Calculated properties

gaseous ClOF, name: fluorooxochlorine by CCSD(T)//ωB97X-D3(BJ) (remark: not checked against measurements) → IE_v 10.85 eV, IE_ad 10.74 eV, vertical electron affinity (VEA) 0.37 eV, adiabatic electron affinity 2.96 eV, vertical photodetachment energy of the anion 4.60 eV
gaseous Al(vinyl), name: vinylaluminium by B2GP-PLYP-D3(BJ)//ωB97X-D3(BJ) (remark: not checked against measurements) → IE_v 7.85 eV, IE_ad 7.73 eV
gaseous Ni(NMe2), name: (dimethylamido)nickel by PBE0-D3(BJ)//ωB97X-D3(BJ) (remark: not checked against measurements; the double hybrid and the other functionals disagree) → IE_v 6.70 eV, IE_ad 6.66 eV
gaseous HfCp, name: (cyclopentadienyl)hafnium by PBE0-D3(BJ)//ωB97X-D3(BJ) (remark: not checked against measurements) → IE_v 5.97 eV, vertical electron affinity (VEA) 0.38 eV
gaseous Sn(SMe)4, name: tetrakis(methanethiolato)tin by PBE0-D3(BJ)//ωB97X-D3(BJ) (remark: not checked against measurements) → IE_v 8.42 eV, IE_ad 7.95 eV, adiabatic electron affinity 1.18 eV, vertical photodetachment energy of the anion 2.26 eV
gaseous VCl3(NCO), name: trichloro(isocyanato)vanadium by PBE0-D3(BJ)//ωB97X-D3(BJ) (remark: not checked against measurements) → IE_v 9.30 eV, IE_ad 9.00 eV, vertical electron affinity (VEA) 3.44 eV, adiabatic electron affinity 3.99 eV, vertical photodetachment energy of the anion 4.47 eV
gaseous Ni(CO)2(thf), name: dicarbonyl(tetrahydrofuran)nickel by ωB97M-V//ωB97X-D3(BJ) (remark: not checked against measurements; the double hybrid and the other functionals disagree) → IE_v 6.83 eV, IE_ad 6.14 eV, adiabatic electron affinity (anion is a weakly bound complex of fragments) 0.05 eV, vertical electron detachment energy of the weakly bound anionic fragment complex 0.90 eV
gaseous AlMe(OSiH3), name: methyl(siloxo)aluminium by B2GP-PLYP-D3(BJ)//ωB97X-D3(BJ) (remark: not checked against measurements) → IE_v 7.44 eV, IE_ad 6.49 eV, vertical electron affinity (VEA) 0.86 eV, adiabatic electron affinity 1.16 eV, vertical photodetachment energy of the anion 1.54 eV